LaCu2In2 (P4/nmm), (111) surface / r²SCAN+rVV10 / surface energy: 1.25 J/m²
MgCdTe2 (P-4m2) / HSEsol (remark: without LO-TO splitting) / highest zone-center phonon frequency: 260 cm⁻¹
CuCd2AlTe4 (I-42m) / r²SCAN+rVV10 / lattice thermal conductivity in its best direction at 300 K by the Boltzmann equation in r2SCAN: 4.55 W/(m K)
Sn₆Ba₂Li (P3̄m1, #164) / DFT-PBEsol / formation energy: -0.52 eV per atom
half-Heusler PtScSb / r²SCAN+rVV10 / bulk modulus: 128 GPa
AlGaMn (0 1 1) surface (Amm2, #38) / DFT-r2SCAN / surface energy: 1.50 J/m²
Sc₂Ba₃O₆ (I4/mmm, #139) / an optimally tuned hybrid (PBE-based, with a spin-orbit correction) / calculated excess of the least direct gap over the band gap, by the optimally tuned hybrid: 0.00 eV
CdCuAgSiTe₄ (I4̄, #82) / Boltzmann equation in r²SCAN / share of the lattice thermal conductivity that is tunnelling between modes at 300 K by the Boltzmann equation in r2SCAN: 4.25 % / ratio of the best direction's lattice thermal conductivity to the worst's at 300 K by the Boltzmann equation in r2SCAN: 1.01 / lattice thermal conductivity in its worst direction at 300 K by the Boltzmann equation in r2SCAN: 2.00 W/(m K) / mean width of the phonons, as a share of their frequency, at 300 K by the Boltzmann equation in r2SCAN: 2.90 % / mean lattice thermal conductivity at 300 K by the Boltzmann equation in r2SCAN: 2.02 W/(m K)
Sn₂Pd₂Mg (P3̄m1, #164) / DFT-r2SCAN / mean ε2 of the transitions between bands from 800 to 2500 nm: 18.7 / mean absorption of a small sphere in water from 700 to 1350 nm: 5.7 μm² per μm³ / mean absorption of a small sphere in water from 400 to 700 nm: 14.4 μm² per μm³
YDyO₃ (C2, #5) / DFT-r2SCAN (remark: 4f moments left out) / net magnetic moment: 0.00 μB per atom
Sn₄TlSe₈ (R3̄m, #166) / the bands' velocities (r²SCAN, with PBEsol's spin-orbit correction) / plasma energy in r2SCAN: 2.16 eV
Bi₂Ca₂Sr₂O (I4/mmm, #139), gap: HSE06, wavelength: 248, thickness: 500 / an independent-particle absorption spectrum (r²SCAN, shifted to HSE06's gap) / calculated height of the onset of absorption above the band gap: 0.15 eV / refractive index at 248 nm: 2.11 / birefringence at 248 nm: 0.254
Rh2Sn3S3 (R-3) / r²SCAN+rVV10 / net magnetic moment: 0.00 μB per atom
GaPrTe₂ (Cmcm, #63) / DFT-HSE06 (remark: 4f levels left out) / calculated band gap: 0.00 eV
Mo₂MgO₄ (Fd3̄m, #227), temperature: 300 / Boltzmann equation in PET-OMat, on a structure that the potential relaxed and DFT didn't / mean width of the phonons, as a share of their frequency, at 300 K by the Boltzmann equation in a learned potential: 0.50 % / share of the lattice thermal conductivity that is tunnelling between modes at 300 K by the Boltzmann equation in a learned potential: 1.00 % / share of the heat-carrying phonons' scattering that is by four-phonon collisions at 300 K by the Boltzmann equation in a learned potential: 3.0 % / free path beyond which half of the heat is carried at 300 K by the Boltzmann equation in a learned potential: 287.0 nm
Hf₅C₄O (C2/m, #12) / linear response in r²SCAN / electron-phonon coupling λ: 0.44